Calculated properties

## Ti6NbGa5 (space group Immm)
r²SCAN results
remark: elastically unstable
elastic constant (C44): 71.9 GPa
elastic constant (C55): -12.3 GPa
elastic constant (C66): 82.7 GPa

## C₄H₁₆Fe₃N₄Se₄ (space group #15)
HSE06 results
calculated least direct gap: 2.25 eV

## Sr-Pd-Zn compound SrPd₃Zn₂ (space group #191)
r²SCAN results
colour CIELAB (L*): 81
colour CIELAB (a*): -2
colour CIELAB (b*): -1
colour CIELAB (C*): 3

## strontium magnesium palladium antimonide SrMgPd₄Sb₂ (space group #166)
r²SCAN results
electrons per atom (filled shells, Pd 4d): 9.5
band centre from the Fermi level (filled shells, Pd 4d): -3.05 eV
electrons per atom (filled shells, Sb 5s): 1.6
band centre from the Fermi level (filled shells, Sb 5s): -9.94 eV
electrons per atom (filled shells, Sb 5p): 3.8
band centre from the Fermi level (filled shells, Sb 5p): -3.47 eV

## Sr-Ru-Ga compound SrRuGa₂ (space group #166)
r²SCAN results
mean Bader charge (Sr): 1.39 e
mean Bader charge (Ru): -1.12 e
mean Bader charge (Ga): -0.13 e

## Mg-In-Sn compound Mg₃InSn₄ (space group #123)
r²SCAN results
absorption of a small sphere in water (400 to 700 nm): 7.0 μm²/μm³
absorption of a small sphere in water (700 to 1350 nm): 1.8 μm²/μm³

## C₆H₁₅NO₈ (space group #4)
r2SCAN+rVV10 results
mean Bader basin volume (C): 6.2 Å³
mean Bader basin volume (H): 3.5 Å³
mean Bader basin volume (O): 16.4 Å³
mean Bader basin volume (N): 12.8 Å³

## C₄H₅CoN₉ (space group #14)
r2SCAN+rVV10 results
net magnetic moment: 0.00 μB/atom